DFT results

Na3AlP2 (Ibam), (121) surface, ending in Na over Na and NaAl, from the bulk band edges by DFT (r2SCAN) -> ionization energy 3.32 eV
cubic thorium(IV) oxide (331) surface, top layer O, then Th, from the bulk band edges by hybrid DFT (HSE06) -> ionization energy 6.17 eV
PZT 20/80 (130) surface (No. 35), top layer O, then TiO, from the bulk band edges by DFT (r2SCAN) -> ionization energy 5.54 eV
CdIn$_2$GeAs$_4$ (110) surface (No. 121), top layer As, then 2 In, from the bulk band edges by hybrid DFT (HSE06) -> ionization energy 5.13 eV
BaTiV2O8 (P-3m1), (0001) surface, ending in half a plane of Ba over O, from the bulk band edges by DFT (r2SCAN) -> ionization energy 5.65 eV
Ag$_2$Ga$_2$Se$_3$S (20-1) surface (No. 5), top layer Se, then Ga, from the bulk band edges by hybrid DFT (HSE06) -> ionization energy 6.22 eV
Ba$_6$Y$_2$W$_3$O$_{18}$ (01-12) surface (No. 166), top layer Y, then BaO, from the bulk band edges by hybrid DFT (HSE06) -> ionization energy 3.96 eV
Al2AsP (P-4m2), (100) surface, ending in AlP over AlAs, from the bulk band edges by hybrid DFT (HSE06) -> ionization energy 5.90 eV